Computed values

At the r²SCAN+rVV10 level, the reaction O-SiH(NMe2)2* + OH → O-SiH(NMe2)(OH)* + NMe2 (ligand's substitution by a radical; following O-H* + SiH(NMe2)3 → O-SiH(NMe2)2* + HNMe2; the grafted Si is bonded to one O of the surface) on SiO₂(101) (α-cristobalite, 4.9 single silanols/nm²) (simulation box cross-sectional area: 1.63 nm2) shows a ZPE(TS) − ZPE(separated reactants) of 0.08 eV and a zero-point contribution to the reaction energy, with reactants and products each at infinite separation of 0.01 eV.
At the r²SCAN+rVV10 level, the reaction O-H* + TaCl5 → O-TaCl4* + HCl (first ligand exchange) on hydroxylated hexagonal La2O3(0001), with 10.0 OH per nm² (1.20 nm² cell) (remark: the saddle covers only a later part of the step; the saddle may be that of another motion) shows a ZPE correction to the apparent activation barrier, measured from the separated reactants of -0.09 eV.
According to r²SCAN+rVV10, the reaction Si-O + H2S → Si-SH + H-O of one molecule with one Si-O bond in porous organosilicate glass (SiCOH) with two methyl groups to three Si (modelled as Si27C18O45H54) (at one 1.61 Å bond picked as typical, with the attacked Si bonded to 4 O, and the leaving O to 2 Si at an angle of 149° to the bond) (remark: the glass is a bond-switching model; rough, as the saddle's unstable mode wasn't resolved) has a ZPE of the transition state minus that of the free gas and the empty glass of 0.03 eV.
At the r²SCAN+rVV10 level, the reaction Ge-O + HCl → Ge-Cl + H-O of one molecule with one Ge-O bond in GeO₂ glass (one representative site, d(Ge–O) = 1.75 Å, ∠Ge–O–Ge = 126°, attacked Ge bound to 4 O, leaving O to 2 Ge) (remark: a learned potential made the glass; the highest of 2 saddles) shows a ZPE of the transition state minus that of the free gas and the empty glass of 0.05 eV.
According to r²SCAN+rVV10, the reaction Na-O + NH3 → Na-NH2 + H-O of one molecule with one Na-O bond in Na₂Si₂O₅ glass (one scissile bond of 2.27 Å picked for a low-energy TS, attacked Na centre bearing 4 O, departing O bearing 1 Si and 3 Na at 88°, 120° and 139° to the scissile bond) (remark: a learned potential made the glass; other bonds change too; rough, as the saddle's unstable mode wasn't resolved; includes a lasting rearrangement of the glass; a higher saddle may lie on the way) has a ZPE of the transition state minus that of the free gas and the empty glass of 0.04 eV.
At the r²SCAN+rVV10 level, the reaction Ca-O + NH3 → Ca-NH2 + H-O of one molecule with one Ca-O bond in amorphous CaMgSi2O6 (at one 2.36 Å bond picked as typical, with the attacked Ca bonded to 6 O, and the leaving O to 1 Si, 1 Mg and 1 Ca at angles of 104° and 129° to the bond) (remark: a learned potential made the glass; other bonds change too; the attacked bond doesn't fully break) shows a ZPE of the transition state minus that of the free gas and the empty glass of 0.05 eV and a zero-point contribution to the energy of reaction (referenced to the isolated molecule and pristine glass) of 0.10 eV.
According to r²SCAN+rVV10, the reaction In-O + NH3 → In-NH2 + H-O of one molecule with one In-O bond in InGaZnO₄ glass (one representative bond of length 2.19 Å between the attacked In (bound to 6 O) and the departing O (bound to 4 In, at 108°, 112° and 139° to the bond)) (remark: a learned potential made the glass; the attacked bond doesn't fully break) has a ZPE of the transition state minus that of the free gas and the empty glass of 0.02 eV.
At the r²SCAN+rVV10 level, the reaction Se-Se + HCl → Se-Cl + H-Se of one molecule with one Se-Se bond in GeSe₂ glass (d(Se–Se) = 2.35 Å for a single typical bond, attacked Se: 1 Se, 1 Ge, leaving Se: 1 Se, 1 Ge, 96° to the bond) (remark: a learned potential made the glass; other bonds change too; the highest of 2 saddles; the attacked bond doesn't fully break) shows a ZPE of the transition state minus that of the free gas and the empty glass of -0.02 eV.
At the r²SCAN+rVV10 level, the reaction Ti-O + H2 → Ti-H + H-O of one molecule with one Ti-O bond in SrTiO₃ glass (at a representative 1.99 Å Ti–O bond, attacked Ti coordinated by 5 O, leaving O by 2 Ti and 2 Sr at 86°, 97° and 101° to the bond) (remark: a learned potential made the glass; other bonds change too; reducing the cations instead may be far more favourable; rough, as the saddle's unstable mode wasn't resolved) shows a ZPE of the transition state minus that of the free gas and the empty glass of 0.16 eV.
According to r²SCAN+rVV10, the reaction Si-OH + H2S → Si-SH + H2O of one molecule with one Si-OH bond in OH-containing amorphous SiO₂ (OH/Si molar ratio 1/6, cell composition Si₃₆O₇₅H₆) (at a representative 1.61 Å Si–O bond, with the attacked Si coordinated by 4 O, and the leaving O by 1 H and 1 Si at 117° to that bond) (remark: the glass is a bond-switching model; the highest of 2 saddles; a higher saddle may lie on the way) has a ZPE of the transition state minus that of the free gas and the empty glass of 0.15 eV.
According to r²SCAN+rVV10, the reaction O-H* + SnCl2 → O-SnCl* + HCl (first ligand exchange) on hydroxylated rutile SnO₂(110) with 4.7 terminal OH and 4.7 μ-OH per nm² (slab model with a 1.29 nm² lateral cell) (remark: sensitive to the slab's thickness) has a ZPE correction to the apparent activation barrier, measured from the separated reactants of -0.09 eV and a ΔE_ZPE of the overall reaction, from separated reactants to separated products of -0.12 eV.
At the r²SCAN+rVV10 level, the reaction Si-C + H2S → Si-SH + H-C of one molecule with one Si-C bond in non-crystalline silicon oxycarbide containing 9 atom % C but no H (simulation cell Si₄₂C₁₀O₆₄) (for a representative 1.93 Å bond between the Si under attack (bound to 2 O, 2 C) and the leaving-group C (bound to 4 Si, at 108°, 111° and 127° to the bond)) (remark: the glass is a bond-switching model; rough, as the saddle's unstable mode wasn't resolved) shows a ZPE of the transition state minus that of the free gas and the empty glass of 0.15 eV.
At the r²SCAN+rVV10 level, the etch step Cl(g) → Cl (on its neighbour Si), with none of the surface's bonds parted (the first reaction of Cl• near the Si-Si back bond of (*Si)2SiF2; once the site has reacted with 1 F2) on Si(100)-(2×1) surface with every surface dimer terminated by one F per atom (periodic surface cell, 1.18 nm² in area) (remark: its electronic state is in doubt; the etchant has already bound at the start; the saddle may be that of another motion; without the halogen atom's spin-orbit coupling) shows a zero-point vibrational energy correction to the TS energy, with separated reactants as the zero of energy of 0.00 eV.